{"compound": "Cs4B9S9", "space_group": "P-1", "system": "(1-10) surface, ending in S over Cs", "method": "r²SCAN", "E_surf [J/m²]": 0.14}
{"compound": "ThGeO4", "space_group": "I41/amd", "system": "(100) surface, ending in O over ThGeO2", "method": "r²SCAN", "E_surf [J/m²]": 0.87}
{"compound": "V6GaSi", "space_group": "Pm-3", "system": "(111)-oriented surface, terminated by half a plane of Si, with 3 V beneath", "method": "r²SCAN", "E_surf [J/m²]": 2.48}
{"compound": "BeGeN2", "space_group": "Pna2_1", "system": "(010)-oriented surface, BeGeN2-terminated, with BeGeN2 beneath", "method": "r²SCAN", "E_surf [J/m²]": 2.13}
{"compound": "HgZnS2", "space_group": "Pmc2_1", "system": "(110)-oriented surface, HgZnS2-terminated, with HgZnS2 beneath", "method": "r²SCAN", "E_surf [J/m²]": 0.32}
{"compound": "Ti3Sn", "space_group": "Cmcm", "system": "(001)-oriented surface, Ti3Sn-terminated, with Ti3Sn beneath", "method": "r²SCAN", "E_surf [J/m²]": 1.61}
{"compound": "C18H28Cl4N4O10S2Zn", "space_group": "P-1", "system": "(1-10)-oriented surface, terminated by H (out of CHS), with H (out of CH), H, C (out of CH), CH (out of COH), half a plane of H, N, H (out of CH), Cl, C (out of CH), half a plane of H, O (out of COH), H, Cl, O, H (out of CH), H, CH2, C (out of CH), CH, H, CS (out of CHS) and C2O2 beneath", "method": "r²SCAN+rVV10", "E_surf [J/m²]": 0.15}
{"compound": "V3Zn2", "space_group": "I4/mmm", "system": "(103) surface, ending in V over Zn, V and Zn", "method": "r²SCAN", "E_surf [J/m²]": 2.20}
{"compound": "CaAl2Ge2O8", "space_group": "P-3", "system": "(10-11)-oriented surface, O-terminated, with Al beneath", "method": "r²SCAN", "E_surf [J/m²]": 0.95}
{"compound": "Li16Ta2ON8", "space_group": "R-3", "system": "(10-14) surface, ending in Li2N over Li", "method": "r²SCAN", "E_surf [J/m²]": 1.27}
{"compound": "Ba2Cu2CoO2S2", "space_group": "I4/mmm", "system": "(105)-oriented surface, terminated by half a plane of O, with Cu beneath", "method": "r²SCAN", "E_surf [J/m²]": 0.59}
{"compound": "TlAgSe", "space_group": "Pnma", "system": "(001) surface, ending in Tl over Se", "method": "r²SCAN", "E_surf [J/m²]": 0.32}
{"compound": "MgTaN2", "space_group": "I4_1/amd", "system": "(001)-oriented surface, MgTaN2-terminated, with MgTaN2 beneath", "method": "r²SCAN", "E_surf [J/m²]": 1.34}
{"compound": "C2H7GdO8S", "space_group": "P-1", "system": "(010)-oriented surface, terminated by H (out of HO), with C (out of CH2O), H2O (out of CH2O), H, C, O (out of HO) and H beneath", "method": "r²SCAN+rVV10", "E_surf [J/m²]": 0.29}
{"compound": "Sr2MnMoO6", "space_group": "I4/m", "system": "(001)-oriented surface, terminated by half a plane of Sr, with O beneath", "method": "r²SCAN+U", "E_surf [J/m²]": 1.11}
{"compound": "V5Ge3", "space_group": "P6_3/mcm", "system": "(10-10)-oriented surface, Ge-terminated, with V beneath", "method": "r²SCAN", "E_surf [J/m²]": 2.00}
{"compound": "monoclinic Li2TiO3", "system": "(13-3)-oriented surface, Li2TiO3-terminated, with Li2TiO3 beneath", "method": "r²SCAN", "E_surf [J/m²]": 0.86}
{"compound": "YPSe3S", "space_group": "P-1", "system": "(010)-oriented surface, Se-terminated, with Se and PSe beneath", "method": "r²SCAN+rVV10", "E_surf [J/m²]": 0.26}
{"compound": "CsAgO", "space_group": "I4/mmm", "system": "(001)-oriented surface, CsAgO-terminated, with CsAgO beneath", "method": "r²SCAN+rVV10", "E_surf [J/m²]": 0.32}
{"compound": "Rb2HfF6", "space_group": "P-3m1", "system": "(0001)-oriented surface, Rb-terminated, with 3 F beneath", "method": "r²SCAN", "E_surf [J/m²]": 0.21}
{"compound": "CsCl-type TiRh", "system": "(100)-oriented surface, terminated by half a plane of Rh, with Ti beneath", "method": "r²SCAN", "E_surf [J/m²]": 2.27}
{"compound": "Ag3AuF8", "space_group": "C222", "system": "(011) surface, ending in F over 3 F", "method": "r²SCAN", "E_surf [J/m²]": 0.42}
{"compound": "HgSnS", "space_group": "P2_1/m", "system": "(10-1)-oriented surface, Sn-terminated, with S beneath", "method": "r²SCAN+rVV10", "E_surf [J/m²]": 0.23}
{"compound": "tetradymite Bi2Te2S", "system": "(0001)-oriented surface, Te-terminated, with Bi beneath", "method": "r²SCAN+rVV10", "E_surf [J/m²]": 0.15}
{"compound": "Ba2FeO3F", "space_group": "P4/nmm", "system": "(102)-oriented surface, terminated by half a plane of O, with Fe, half a plane of Ba, O, half a plane of O and F beneath", "method": "r²SCAN+U", "E_surf [J/m²]": 0.84}
{"compound": "CoC4N2H4Cl2", "space_group": "Cmmm", "system": "(021)-oriented surface, terminated by 2 H, with C2Cl beneath", "method": "r²SCAN+rVV10", "E_surf [J/m²]": 0.31}
{"compound": "La5RuSn2", "space_group": "Pbam", "system": "(110) surface, ending in half a plane of La over Sn", "method": "r²SCAN", "E_surf [J/m²]": 0.96}
{"compound": "perovskite LaRhO3", "system": "(100)-oriented surface, terminated by 2 O, with La beneath", "method": "r²SCAN", "E_surf [J/m²]": 1.51}
{"compound": "Hg2ZnS3", "space_group": "Cmc2_1", "system": "(110)-oriented surface, S-terminated, with HgZnS beneath", "method": "r²SCAN", "E_surf [J/m²]": 0.32}
{"compound": "ZrRhSi", "space_group": "Pnma", "system": "(101) surface, ending in ZrSi over Zr", "method": "r²SCAN", "E_surf [J/m²]": 2.10}
{"compound": "Ba8PtAu2", "space_group": "C2/m", "system": "(110)-oriented surface, Ba-terminated, with Ba and Au beneath", "method": "r²SCAN", "E_surf [J/m²]": 0.39}
{"compound": "Nd5Ga3", "space_group": "I4/mcm", "system": "(001)-oriented surface, terminated by half a plane of Ga, with 2 Nd beneath", "method": "r²SCAN", "E_surf [J/m²]": 0.90}